Computed values

Formula; Symmetry; Case; Functional; Remark; Result
aqueous cleavage of the Ge-Si bond of Ge(OH)-Si at a corner of a ten-atom cage cut from silicon and capped with H, as on a (111) face, with Si elsewhere (a cluster model of SiGe) by OH⁻; -; 3 additional explicit H₂O, etchant at 1 mol L⁻¹, associative reaction path; r2SCAN-D4/SMD//B3LYP-D4; "this method missed its lab check; ωB97M-V's barriers for Ge and SiGe are far above those from measured etch rates"; "ΔG‡(25 °C, largest rise from reactants or any earlier minimum) 82.8 kJ/mol; log10 of the Eyring rate constant per bond (s⁻¹) at 25 °C and 1 M etchant -1.7"
HCOOH adsorbate on Ir(211) with an existing adlayer of 1.6 C5H4Me per nm²; -; 1.82 nm² surface supercell; r2SCAN+rVV10//rev-vdW-DF2; "the same calculation in rev-vdW-DF2 missed its lab check on clean surfaces; the clean surface's cell may differ in width"; ΔΔE_ads vs. clean surface (positive = weaker binding) 0.03 eV
freestanding (001)-oriented rutile GeO2 (P42/mnm) film 10 cation layers thick; -; 4 adsorbed H2O per face in a 2×2 cell (78 Å²); PBEsol on r2SCAN+rVV10 geometries; "not checked against measurements; sensitive to the arrangement of H"; absolute electrostatic potential energy difference between the vacuum regions on either side of the slab 0.00 eV
orthorhombic Hf0.5Zr0.5O2 (Pbcn, nonpolar) doped with 3.12 cation% Sc and 1.56 anion% F; -; σ = 0, single SQS configuration, Zr16Hf15ScO63F; r²SCAN; not checked against measurements; "shortest lattice parameter of the pseudocubic cell 4.946 Å; intermediate edge length of the pseudocubic cell 5.230 Å; longest pseudocubic axis 5.732 Å"
ordered ZnSe0.25S0.75; P-43m; Ir-on-Zn substitution, atomically ordered alloy; DD-RSH-CAM; "spin-orbit coupling matters here, and is left out; less sure for a partly filled d or f shell; a charge may not be stable"; "(−/2−) level relative to the valence band maximum 3.46 eV; (−/2−) level's depth below the conduction band minimum 0.25 eV"
V_O near the Al2SiO5/GaN(0001) interface; -; 1.1 Å into amorphous Al2SiO5 from interface 2 (N face, (000-1), of GaN); TASK; "one site in one model; a metastable level in HSE06; a lower structure may be missing; the same calculation in HSE06 missed its lab check"; (+2/+1) charge transition level above the VBM of GaN 2.81 eV
Rh; Fm-3m; free-standing 1.14 nm thick (100) film, 6 atomic layers, with 6.9 Cl atoms/nm² adsorbed in an ordered layer on the top face; PBEsol on rescaled r2SCAN geometries; functionals differ widely on its moments; N(EF) per atom of the conductor 1.50 states/(eV atom)
F_O defect in a-In-Ga-O (In/Ga = 1/5); -; O site originally coordinated by four Ga atoms at 1.89, 1.93, 2.06 and 2.28 Å; HSE; "a learned potential made the glass; not checked against measurements; one site in one model; includes a lasting rearrangement of the glass"; Fermi level, counted upwards from the conduction band minimum, at which the ion takes two electrons and parts into a neutral O vacancy and a distant ion (charge +1) 0.61 eV
zinc-blende GaAs; F-43m; Si on Ga's site next to a vacancy of Ga, charge 0, spin 1, about C1 symmetry, nucleus: As with 3 Ga at 2.43 to 2.46 Å, 3.66 Å from the atom with the most spin; DD-PBE0 on HSE06 geometries; "the ground state is unsure; rough, as it's sensitive to the k-mesh"; eQV_zz/h at the ⁷⁵As nucleus -37.3 MHz
amorphous In-Zn oxide (In:Zn = 1:3); -; "Zn atom (bonded to 4 O; 3.84 Å from the defect) at an O vacancy (charge 0; the missing O was bonded to 1 In and 3 Zn; nearest metals In at 1.7 Å, Zn at 1.8 Å, Zn at 2.1 Å, Zn at 2.5 Å and In at 3.3 Å)"; r²SCAN; "not checked against measurements; a learned potential made the glass; it may ionize in a larger cell; with the core hole its sign may differ"; "initial-state chemical shift of the Zn 1s binding energy from its mean in the defect-free film -0.23 eV; initial-state Zn 1s core-level shift (CLS) from the same atom's binding energy in the pristine structure 0.00 eV"
H2O on the Al/Rh-terminated (110) surface of RhAl at an initial O coverage of 8.9 atoms nm⁻²; -; 1.01 nm² surface supercell; optB88-vdW//rev-vdW-DF2; "the same calculation in rev-vdW-DF2 missed its lab check on clean surfaces; the surface itself rearranges; may include a further rebuilding of the surface"; "adsorption energy E_ads (negative = bound) -1.35 eV; ΔΔE_ads vs. clean surface (positive = weaker binding) -0.80 eV"
osmium (Os); P63/mmc; diffusion of interstitial C, fastest direction: [001], at 1 bar CH4 and 1 bar H2, dilute limit, compound formation neglected; r2SCAN+rVV10 + harmonic transition-state theory on rescaled r2SCAN geometries and vibrations; the same calculation in r2SCAN missed its lab check on diffusivities; "log₁₀ of the permeability Φ (atoms m⁻¹ s⁻¹) at 100 °C -46.2; log₁₀ of the permeability Φ (atoms m⁻¹ s⁻¹) at 400 °C -13.3; log₁₀ of the permeability Φ (atoms m⁻¹ s⁻¹) at 800 °C 2.2"
rutile titanium dioxide; P42/mnm; Ni-on-Ti substitution, charge -2, spin 1, about D2h symmetry, nucleus: Ni with 6 O at 2.04 to 2.05 Å, part of the defect and with the most spin; DD-PBE0 on HSE06 geometries; -; atomic spin population (Voronoi partitioning) 1.660 electrons
2H-MoTe2; P63/mmc; interstitial Ni; HSE; "a lower state may be missing; this method missed its lab check on levels"; "zero-phonon line energy E_ZPL for capture of an electron by the defect with charge +1 0.71 eV; Franck–Condon relaxation energy on electron trapping by the +1 charge state 0.13 eV; average phonon energy ⟨ħω⟩ for electron trapping at a defect of charge +1 22 meV; lower limit of the Huang-Rhys parameter for electron capture at q = +1 6.1; classical NMP barrier (e⁻ capture, initial charge state +1) 0.65 eV; Eem (radiative e⁻ capture, initial charge +1) 0.58 eV"
TiSi2O6 (amorphous); -; one Ar atom, min.-energy site, 1 cell, d(center–nearest atom) = 3.08 Å in pristine glass, min. contact d(Ar···O) = 3.13 Å; r2SCAN+rVV10; "not checked against measurements; a learned potential made the glass"; "dissolution energy (referenced to the free gas, negative if favorable) -0.26 eV; zero-point correction to the dissolution energy 0.01 eV"
rutile tin dioxide; P42/mnm; Pt-on-Sn substitution, N↑ − N↓ equivalent to 1 μB at q = +1 and 0 μB at q = 0; r²SCAN; this method missed its lab check; "(+/0) level relative to the valence band maximum 0.34 eV; (+/0) level's depth below the conduction band minimum 1.44 eV"